Calculated properties

## antipolar orthorhombic (Pbca) HfO2 with Mg on 3.12% of the cation sites and Mo on 3.12% of the cation sites, stress-free, one quasi-random Hf30MgMoO64 cell
r2SCAN+rVV10 results
remark: not checked against measurements
shortest pseudocubic lattice parameter: 4.983 angstrom
intermediate pseudo-cubic cell parameter: 5.043 angstrom
longest pseudocubic lattice parameter: 5.209 angstrom

## antipolar orthorhombic (Pbca) ZrO2 with Nb on 6.25% of the cation sites and N on 3.12% of the anion sites, stress-free, one quasi-random Zr30Nb2O62N2 cell
DFT (LDA) results
remark: not checked against measurements
shortest pseudocubic lattice parameter: 4.977 angstrom
intermediate pseudo-cubic cell parameter: 5.024 angstrom
longest pseudocubic lattice parameter: 5.206 angstrom